[r2SCAN] monoclinic NaAlSe2 (C2/c, monoclinic), +1.6% biaxial strain in the (001) plane, other dimensions held: lowest zone-centre optic mode frequency (negative when imaginary) = 59.32 cm^-1
[PBEsol] monoclinic BaBeSnO4 (Cm, monoclinic): lowest zone-centre optic mode frequency (negative when imaginary) = -66.13 cm^-1, average high-frequency dielectric constant = 3.528, direction-averaged n(0) = 1.878
[HSE06] orthorhombic In3AlAs2Sb2 (Cmm2, orthorhombic), +0.5% uniaxial strain along [010]: lowest zone-centre optic mode frequency (negative when imaginary) = 47.82 cm^-1
[r2SCAN] monoclinic BaSrCa3Te5 (Cm, monoclinic): lowest zone-centre optic mode frequency (negative when imaginary) = 54.74 cm^-1
[PBEsol] rhombohedral Sc2CaSnO6 (R3, rhombohedral): lowest zone-centre optic mode frequency (negative when imaginary) = 168.1 cm^-1, average high-frequency dielectric constant = 4.436, direction-averaged n(0) = 2.106, birefringence (n_e − n_o) = -0.072
[PET-OMat-S (machine-learned potential)] orthorhombic LaPd4Zn (Cmmm, orthorhombic), -4.5% biaxial strain in the (100) plane, other dimensions held: lowest zone-centre optic mode frequency (negative when imaginary) = 47.73 cm^-1
[r2SCAN] chalcopyrite MgSiAs2, -0.8% biaxial strain in the (100) plane: lowest zone-centre optic mode frequency (negative when imaginary) = 84.63 cm^-1, mean phonon thermal conductivity κ_ph at a temperature of 300 K = 20.57 W/(m·K), lattice thermal conductivity perpendicular to the c axis at 300 K = 20.62 W/(m·K), c-axis lattice thermal conductivity at 300 K = 20.46 W/(m·K), κ_l,avg (300 K, no isotope scattering) = 20.81 W/(m·K)
[PBEsol] orthorhombic Al5PAs2Sb2 (Imm2, orthorhombic): lowest zone-centre optic mode frequency (negative when imaginary) = 57.32 cm^-1
[r2SCAN] rhombohedral CsTaO3 (R-3, rhombohedral): lowest zone-centre optic mode frequency (negative when imaginary) = 67.19 cm^-1
[r2SCAN] hexagonal Ti2Sn (P63/mmc, hexagonal), at 4 GPa: lowest zone-centre optic mode frequency (negative when imaginary) = 78.79 cm^-1
[PBEsol] monoclinic Sb4SSe5 (C2/m, monoclinic): lowest zone-centre optic mode frequency (negative when imaginary) = -54.24 cm^-1
[HSE06] orthorhombic Zn3Cd2In2S8 (F222, orthorhombic), -1.2% biaxial strain in the (001) plane: lowest zone-centre optic mode frequency (negative when imaginary) = 42.83 cm^-1
[r2SCAN] Ba2RuInO6 (Fm-3m), +0.5% biaxial strain in the (111) plane (remark: not the ground state): lowest zone-centre optic mode frequency (negative when imaginary) = 65.26 cm^-1
[MACE-MPA-0 (machine-learned potential)] orthorhombic HfPdIn (Cmcm, orthorhombic): lowest zone-centre optic mode frequency (negative when imaginary) = 82.40 cm^-1
[HSE12] orthorhombic Zr2Fe2Al (Immm, orthorhombic), -3% uniaxial strain along [100]: lowest zone-centre optic mode frequency (negative when imaginary) = 126.6 cm^-1
[PBEsol] orthorhombic ZrTaW2Si2 (Fmm2, orthorhombic): lowest zone-centre optic mode frequency (negative when imaginary) = 93.90 cm^-1, λ_ep = 0.720, conduction-electron mean free path at 300 K = 2.636 nm
[r2SCAN] YBiV2O8 (I-4m2): lowest zone-centre optic mode frequency (negative when imaginary) = 81.72 cm^-1, average high-frequency dielectric constant = 4.658, direction-averaged n(0) = 2.158, birefringence (n_e − n_o) = 0.253
[PBEsol] tetragonal Sr2MnSnO6 (I4/m, tetragonal): lowest zone-centre optic mode frequency (negative when imaginary) = 23.29 cm^-1
[PBEsol] hexagonal Sc6PtAl2 (P-62m, hexagonal): lowest zone-centre optic mode frequency (negative when imaginary) = 79.84 cm^-1
[r2SCAN] monoclinic CsNaZnS2 (C2/c, monoclinic): lowest zone-centre optic mode frequency (negative when imaginary) = 32.58 cm^-1, average high-frequency dielectric constant = 3.895, direction-averaged n(0) = 1.974
[PBEsol] hexagonal CuIn (P63/mmc, hexagonal), +3% uniaxial strain along [1-100], other dimensions held: lowest zone-centre optic mode frequency (negative when imaginary) = 98.77 cm^-1
[PBEsol] Si7C (I-42m): lowest zone-centre optic mode frequency (negative when imaginary) = 156.7 cm^-1, mean phonon thermal conductivity κ_ph at a temperature of 300 K = 73.66 W/(m·K), lattice thermal conductivity perpendicular to the c axis at 300 K = 77.38 W/(m·K), c-axis lattice thermal conductivity at 300 K = 66.23 W/(m·K), κ_l,avg (300 K, no isotope scattering) = 77.04 W/(m·K)
[SevenNet-0 (machine-learned potential)] MnGa4 (Pnnm) (remark: not the ground state): lowest zone-centre optic mode frequency (negative when imaginary) = -66.95 cm^-1
[SevenNet-l3i5 (machine-learned potential)] monoclinic Mg3Zn3HfO8 (C2/m, monoclinic): lowest zone-centre optic mode frequency (negative when imaginary) = 23.65 cm^-1
[PET-OMat-S (machine-learned potential)] Y4InAl (P-6m2): lowest zone-centre optic mode frequency (negative when imaginary) = 74.58 cm^-1
[HSE06] BaAs2 (P21/m): lowest zone-centre optic mode frequency (negative when imaginary) = 62.34 cm^-1
[rVV10] triclinic C2INO (P-1, triclinic), at 2 GPa: lowest zone-centre optic mode frequency (negative when imaginary) = 42.15 cm^-1
[PBEsol] tetragonal Mg2CdHgTe4 (I-4, tetragonal): lowest zone-centre optic mode frequency (negative when imaginary) = 31.45 cm^-1
[PBEsol] tetragonal VPt (P4/mmm, tetragonal): lowest zone-centre optic mode frequency (negative when imaginary) = 176.7 cm^-1, directionally averaged linear coefficient of thermal expansion (CTE) at 300 K = 7.804 ppm/°C, linear thermal expansion coefficient perpendicular to the c axis at 300 K = 7.026 ppm/°C, linear thermal expansion coefficient parallel to the c axis at 300 K = 9.360 ppm/°C, thermodynamic Grüneisen parameter γ_th at 300 K = 2.211
[PBEsol] tetragonal MgMnCo2 (P4/mmm, tetragonal), -2.25% biaxial strain in the (001) plane, other dimensions held: lowest zone-centre optic mode frequency (negative when imaginary) = 206.4 cm^-1
[LDA] tetragonal In2Al2SbAs3 (P-4m2, tetragonal), +0.75% uniaxial strain along [001]: lowest zone-centre optic mode frequency (negative when imaginary) = 36.26 cm^-1
[MACE-MPA-0 (machine-learned potential)] monoclinic Cs2LiAgThO4 (Cm, monoclinic): lowest zone-centre optic mode frequency (negative when imaginary) = 41.78 cm^-1